optB88-vdW//rev-vdW-DF2 run on decomposition step of surface-bound cyclic CCCCHCH(O)CH to cyclic CCCCCH(O)CH plus adsorbed H on Mo(110) (remark: the same calculation in rev-vdW-DF2 missed its lab check) finished: activation barrier from the adsorbed reactant = 0.87 eV
RPBE//rev-vdW-DF2 run on the reaction CHCHC* → CHC* + CH* on Si-terminated TaSi2(10-12) (remark: the surface itself rearranges; a much lower path may exist) finished: activation barrier from the adsorbed reactant = 1.83 eV
rev-vdW-DF2 run on bond scission of adsorbed NH2NH that gives NH2N* and H* on ruthenium (0001) (remark: this method missed its lab check) finished: activation barrier from the adsorbed reactant = 1.28 eV
optB88-vdW//rev-vdW-DF2 run on reaction Ir(acac)(CO)2* → Ir(CH3C(O)CC(CH3)O)(CO)2* + H* on Ir(111) precovered with 1.2 acac per nm², 1.61 nm² cell, acac: acetylacetonate (remark: the same calculation in rev-vdW-DF2 missed its lab check on clean surfaces' barriers) finished: activation barrier from the adsorbed reactant = 1.02 eV, energy of the transition state relative to the gas-phase reactant = -1.84 eV, energy of the transition state less that on the clean surface, both relative to the gas = -0.06 eV
rev-vdW-DF2 run on bond scission of adsorbed CH3 that gives CH2* and H* on rhodium (211) (remark: this method missed its lab check) finished: activation barrier from the adsorbed reactant = 0.40 eV
rev-vdW-DF2 run on reaction Ti(NH3)CpCl2* → Ti(NH2)CpCl2* + H* on N/Ti-terminated TiN(100) (remark: this method missed its lab check) finished: activation barrier from the adsorbed reactant = 0.83 eV
optB88-vdW//rev-vdW-DF2 run on reaction MoH2Cp2* → MoH2(cyclo[CCHCHCHCH])(Cp)* + H* on Si-terminated Mo3Si(110) (remark: the same calculation in rev-vdW-DF2 missed its lab check) finished: activation barrier from the adsorbed reactant = 0.30 eV, energy of the transition state relative to the gas-phase reactant = -1.15 eV
r²SCAN+rVV10//rev-vdW-DF2 run on splitting of surface-bound MoCl3 into surface-bound MoCl2 and one chlorine adatom on the (001) face of beta-Mo2N terminated by molybdenum and nitrogen (remark: the same calculation in rev-vdW-DF2 missed its lab check) finished: activation barrier from the adsorbed reactant = 0.00 eV
rev-vdW-DF2 run on dissociation of SiClOC(CH3)(CHC(CH3)(O))* into SiOC(CH3)(CHC(CH3)(O))* and Cl* on Si-terminated RhSi(011) (MnP structure, b < a < c setting) (remark: this method missed its lab check) finished: activation barrier from the adsorbed reactant = 0.46 eV
r²SCAN+rVV10//rev-vdW-DF2 run on TaBr5* → TaBr4* + Br* on the Al-terminated Al3Ta(110) surface (remark: the same calculation in rev-vdW-DF2 missed its lab check; the program warned about an electronic state) finished: activation barrier from the adsorbed reactant = 0.24 eV, energy of the transition state relative to the gas-phase reactant = -2.40 eV
r²SCAN+rVV10//rev-vdW-DF2 run on AlHF2* → AlF2* + H* on the Al-terminated RuAl(100) surface (remark: the same calculation in rev-vdW-DF2 missed its lab check) finished: activation barrier from the adsorbed reactant = 1.39 eV, energy of the transition state relative to the gas-phase reactant = -1.35 eV
r²SCAN+rVV10//rev-vdW-DF2 run on adsorbed-state dissociation Ni(CH3N(CH2)CH2CH2N(CH3)CH3)* → Ni* + CH3N(CH2)CH2CH2N(CH3)CH3* on NiAl(110) terminated by both Al and Ni (remark: the same calculation in rev-vdW-DF2 missed its lab check; the saddle has no imaginary mode on a rigid slab; DFT didn't follow the whole path) finished: activation barrier from the adsorbed reactant = 0.94 eV
rev-vdW-DF2 run on SiH3N(CH3)2(ads) → N(CH3)2(ads) + SiH3(ads) on IrSi(011) with Si termination, axes b < a < c (remark: this method missed its lab check; a pose with a barely broken bond is lower; it probably has a faster way to split; only an estimate, as no saddle converged) finished: activation barrier from the adsorbed reactant = 0.22 eV
RPBE//rev-vdW-DF2 run on SiCl2* → SiCl* + Cl* on the Si-terminated NbSi2(10-12) surface finished: activation barrier from the adsorbed reactant = 0.27 eV, energy of the transition state relative to the gas-phase reactant = -1.15 eV
r²SCAN+rVV10//rev-vdW-DF2 run on bond scission of adsorbed CHCHCCH that gives CHCCHC* and H* on copper (111) (remark: the same calculation in rev-vdW-DF2 missed its lab check) finished: activation barrier from the adsorbed reactant = 1.66 eV
RPBE//rev-vdW-DF2 run on reaction Ru(CO)* → Ru* + CO* on Ru/Si-terminated CsCl-type RuSi(110) finished: activation barrier from the adsorbed reactant = 0.70 eV